When Zn on Al's site next to a vacancy of Al in wurtzite AlN [P63mc] (net spin 3 μB at charge -1 and 2 μB at charge -2) is calculated with DD-r²SCAN (remark: the spin is unsure; the pair isn't bound at some charges; such values missed their lab check), the relaxation energy (charge -1, from the geometry of charge -2) is 0.70 eV, the Huang Rhys factor (charge -1, from the geometry of charge -2) is 10, the effective phonon energy (charge -1, along the -1/-2 configuration coordinate) is 58 meV, the relaxation energy (charge -2, from the geometry of charge -1) is 0.76 eV, the Huang Rhys factor (charge -2, from the geometry of charge -1) is 11 and the effective phonon energy (charge -2, along the -1/-2 configuration coordinate) is 61 meV.

We ran RPBE on r²SCAN geometries on Y_{Si} in orthorhombic Ni₂Si [Pnma, #62] (remark: not checked against measurements) and found that its solution energy (against bulk Y and bulk Si) is 1.85 eV.

We ran ωB97X-D3(BJ) on the gas-phase abstraction Ru(EtCp)(dmpd) + F → Ru(CH3C(CH2)CHC(CH2)CH2)(EtCp) + HF (dmpd: 2,4-dimethylpentadienyl) and found that its C-H distance (reacting bond in the first reactant) is 1.10 Å, its C-H Mayer bond order (reacting bond in the first reactant) is 0.96, its Hirshfeld charge on the Ru in the first reactant is 0.34 e and its Hirshfeld charge on the C at the reaction site in the first reactant is -0.11 e.

We ran rev-vdW-DF2 on r²SCAN+rVV10 geometries on one In atom on free-standing monolayer h-BN with a single B vacancy, at 4% biaxial tension (remark: the same calculation in r2SCAN+rVV10 missed its lab check) and found that its binding energy (at its deepest site, against the free atom, positive if bound) is 6.30 eV, its energy relative to the free atom (at the transition state for passing through) is -5.94 eV, its energy relative to an adatom on the pristine sheet (at its deepest site) is -5.97 eV and its energy relative to an adatom on the pristine sheet (at the transition state for passing through) is -5.61 eV.

We ran RPBE on a Si dangling bond back-bonded to three Si atoms near the HfO₂/Si(001) interface (0.7 Å into the Si from interface 2, the lower (001) face of Si against HfO2, total charge 0, reaction: Si-H + H′2 → Si-H′ + HH′) (remark: one path at one site in one model; the same calculation in HSE06 missed its lab check) and found that its energy of the initial state relative to the neutral passivated site alone and H2 in the gas is 0.38 eV, its energy of the transition state relative to the neutral passivated site alone and H2 in the gas is 2.16 eV and its energy of the final state relative to the neutral passivated site alone and H2 in the gas is 0.80 eV.

When Mo_{Ti} in rutile TiO₂ (spin state with total moment 2 μB for defect charge 0 and 3 μB for defect charge -1, metastable form of the defect at charge 0) is calculated with r2SCAN (remark: depends on the cell's size; such values missed their lab check), the relaxation energy (charge 0, from the geometry of charge -1) is 0.52 eV, the Huang Rhys factor (charge 0, from the geometry of charge -1) is 11, the effective phonon energy (charge 0, along the 0/-1 configuration coordinate) is 33 meV, the relaxation energy (charge -1, from the geometry of charge 0) is 0.45 eV, the Huang Rhys factor (charge -1, from the geometry of charge 0) is 9.3 and the effective phonon energy (charge -1, along the 0/-1 configuration coordinate) is 30 meV.

When the (La_{Hf} + Mg_{Hf}) complex in polar orthorhombic HfO₂ [Pca2₁, #29] (charge 0, spin 1/2, about C1 symmetry, nucleus: O with 2 Hf at 2.11 to 2.17 Å and 1 Mg at 2.46 Å, with the most spin) is calculated with DD-PBE0 on HSE06 geometries (remark: the electron may be partly the host's own), the isotropic ¹⁷O hyperfine coupling a is -41.3 MHz, the axial ¹⁷O hyperfine coupling b (A∥ = a + 2b) is -118 MHz, the quadrupole coupling eQVzz/h of ¹⁷O is -13.3 MHz and the net spin on the atom (in its Voronoi cell) is 0.773 electrons.

When a Si atom (in a molecule with no bond to the surface; bonded to 4 O) of intact adsorbed Si(OEt)4 on hydroxylated α-Al₂O₃(0001) (15.3 bridging OH/nm²) (at a coverage of 0.73/nm²) is calculated with PBEsol ΔSCF on r²SCAN+rVV10 geometries (remark: not checked against measurements), the core-level Si 2p3/2 binding-energy shift (relative to Si bonded to 4 O in gaseous Si(OEt)4) is -0.49 eV.